Computed values

BaCrSb2 (space group I4/mmm), -0.75% uniaxial strain along [001] by PBE => lattice parameter a 4.421 Å, lattice constant c 24.88 Å, density ρ 5.913 g cm⁻³, average nearest-neighbor distance 3.044 Å, shortest center-to-vertex distance in the Sb coordination polyhedron 2.746 Å, longest Sb–X distance (X = first-shell neighbor) 3.126 Å
alumotantite (aluminium tantalate), [010] axis strained uniaxially by -2% by HSE06@PBE => calculated lowest direct bandgap 5.447 eV